Simulation summary

We ran rev-vdW-DF2 on r2SCAN+rVV10 geometries on one NH3 molecule in glassy As₂Se₃ (single-cell bottleneck, center-to-nearest-atom distance 2.03 Å in the pristine glass, closest approach 2.57 Å between H and Se) (remark: not checked against measurements; a learned potential made the glass; a lower path may be missing) and found that its barrier to permeation (highest point of the easiest path through the glass, relative to the free gas) is 0.27 eV and its barrier to diffusion (highest point of the easiest path through the glass, relative to the lowest site) is 0.87 eV.

When one Xe atom in amorphous SiBCN with 8 at.% H (Si₂₈B₂₄N₅₄C₈H₁₀ model) (at one cell's bottleneck, in a ring of 5 Si, 4 B, 1 C and 8 N atoms, centred 1.65 Å from the nearest atom of the undisturbed glass, closest contact Xe to H 2.00 Å) is calculated with r2SCAN+rVV10 (remark: not checked against measurements; the glass is a bond-switching model), the barrier to permeation (highest point of the easiest path through the glass, relative to the free gas) is 1.93 eV, the barrier to diffusion (highest point of the easiest path through the glass, relative to the lowest site) is 2.16 eV and the zero-point correction to the barrier to permeation is 0.02 eV.

When one NO molecule in glassy TiSi₂O₆ (at one cell's bottleneck, in a ring of 3 Ti, 4 Si and 7 O atoms, centred 1.97 Å from the nearest atom of the undisturbed glass, closest contact N to O 2.40 Å) is calculated with PBE0-D3(BJ) on r2SCAN+rVV10 geometries (remark: not checked against measurements; a learned potential made the glass; the search can miss sites where the gas takes an electron or reacts), the barrier to permeation (highest point of the easiest path through the glass, relative to the free gas) is 0.71 eV and the barrier to diffusion (highest point of the easiest path through the glass, relative to the lowest site) is 1.06 eV.

We ran r2SCAN+rVV10 on one triplet O2 molecule in a-SiOₓ (x = 1.5, Si₄₄O₆₆ model) (remark: not checked against measurements; the glass is a bond-switching model; the search can miss sites where the gas takes an electron or reacts) and found that its barrier to permeation (highest point of the easiest path through the glass, relative to the free gas, median over 5 cells) is 0.59 eV, its barrier to permeation with zero-point energy (highest point of the easiest path through the glass, relative to the free gas, median over 5 cells) is 0.63 eV, its barrier to diffusion (highest point of the easiest path through the glass, relative to the lowest site, median over 5 cells) is 0.90 eV and its barrier to diffusion with zero-point energy (highest point of the easiest path through the glass, relative to the lowest site, median over 5 cells) is 0.93 eV.

We ran PBE0-D3(BJ) on r2SCAN+rVV10 geometries on one triplet O2 molecule in glassy Y₂Si₂O₇ (remark: not checked against measurements; a learned potential made the glass; the search can miss sites where the gas takes an electron or reacts; in some cells a lower path may be missing, or what the saddle joins is unconfirmed, or the barrier is only a lower bound for its path, or the gas is partly an ion, which semilocal DFT favours, or some of the gas's spin passes to the glass, or one of the path's saddles is unconfirmed, so the barrier may be too low, or the top is approximate, as no saddle converged) and found that its barrier to permeation (highest point of the easiest path through the glass, relative to the free gas, median over 5 cells) is 3.16 eV and its barrier to diffusion (highest point of the easiest path through the glass, relative to the lowest site, median over 5 cells) is 2.70 eV.

We ran r2SCAN+rVV10 on one N2 molecule in glassy Na₂Si₂O₅ (at one cell's bottleneck, in a ring of 3 Na, 3 Si and 6 O atoms, centred 1.04 Å from the nearest atom of the undisturbed glass, closest contact N to Na 2.43 Å) (remark: not checked against measurements; a learned potential made the glass; bonds of the glass change; a lower path may be missing) and found that its barrier to permeation (highest point of the easiest path through the glass, relative to the free gas) is 1.39 eV, its barrier to diffusion (highest point of the easiest path through the glass, relative to the lowest site) is 1.58 eV and its zero-point correction to the barrier to permeation is 0.06 eV.

We ran r2SCAN+rVV10 on one Ar atom in glassy GeO₂ (at one cell's bottleneck, in a ring of 11 Ge and 11 O atoms, centred 1.79 Å from the nearest atom of the undisturbed glass, closest contact Ar to O 2.65 Å) (remark: not checked against measurements; a learned potential made the glass) and found that its barrier to permeation (highest point of the easiest path through the glass, relative to the free gas) is 1.52 eV, its barrier to diffusion (highest point of the easiest path through the glass, relative to the lowest site) is 1.73 eV and its zero-point correction to the barrier to permeation is 0.02 eV.

We ran rev-vdW-DF2 on r2SCAN+rVV10 geometries on one H2O molecule in glassy Nb₂O₅ (single-cell bottleneck, center-to-nearest-atom distance 1.68 Å in the pristine glass, closest approach 1.69 Å between H and O) (remark: not checked against measurements; a learned potential made the glass; bonds of the glass change; for the intact gas, which may also react with the glass; what the saddle joins is unconfirmed; the barrier is only a lower bound for its path; one of the path's saddles is unconfirmed, so the barrier may be too low; a lower path may be missing) and found that its barrier to permeation (highest point of the easiest path through the glass, relative to the free gas) is 0.83 eV.

We ran r2SCAN+rVV10 on one NH3 molecule in glassy GeS₂ (single-cell bottleneck, center-to-nearest-atom distance 2.59 Å in the pristine glass, closest approach 2.41 Å between H and S) (remark: not checked against measurements; a learned potential made the glass; one of the path's saddles is unconfirmed, so the barrier may be too low; a lower path may be missing) and found that its barrier to permeation (highest point of the easiest path through the glass, relative to the free gas) is 0.07 eV, its barrier to diffusion (highest point of the easiest path through the glass, relative to the lowest site) is 1.02 eV and its zero-point correction to the barrier to permeation is 0.07 eV.

When one CH4 molecule in glassy GeSe₂ (single-cell bottleneck, center-to-nearest-atom distance 2.13 Å in the pristine glass, closest approach 2.56 Å between H and Se) is calculated with rev-vdW-DF2 on r2SCAN+rVV10 geometries (remark: not checked against measurements; a learned potential made the glass), the barrier to permeation (highest point of the easiest path through the glass, relative to the free gas) is 0.87 eV and the barrier to diffusion (highest point of the easiest path through the glass, relative to the lowest site) is 1.08 eV.

We ran r2SCAN+rVV10 on one He atom in a-SiOₓ (x = 1.75, Si₄₀O₇₀ model) (at one cell's bottleneck, in a ring of 7 Si and 7 O atoms, centred 2.07 Å from the nearest atom of the undisturbed glass, closest contact He to O 2.28 Å) (remark: not checked against measurements; the glass is a bond-switching model) and found that its barrier to permeation (highest point of the easiest path through the glass, relative to the free gas) is 0.37 eV and its zero-point correction to the barrier to permeation is 0.05 eV.

When one Kr atom in amorphous InGaZnO4 is calculated with PBE0-D3(BJ) on r2SCAN+rVV10 geometries (remark: not checked against measurements; a learned potential made the glass; in some cells a lower path may be missing, or the gas only turns or shifts at the saddle, or one of the path's saddles is unconfirmed, so the barrier may be too low), the barrier to permeation (highest point of the easiest path through the glass, relative to the free gas, median over 5 cells) is 4.69 eV.

When one N2 molecule in glassy GeSe is calculated with r2SCAN on r2SCAN+rVV10 geometries (remark: not checked against measurements; a learned potential made the glass; in some cells a lower path may be missing, or the top is approximate, as no saddle converged, or the barrier is only a lower bound for its path), the barrier to permeation (highest point of the easiest path through the glass, relative to the free gas, median over 5 cells) is 1.73 eV and the barrier to diffusion (highest point of the easiest path through the glass, relative to the lowest site, median over 5 cells) is 1.44 eV.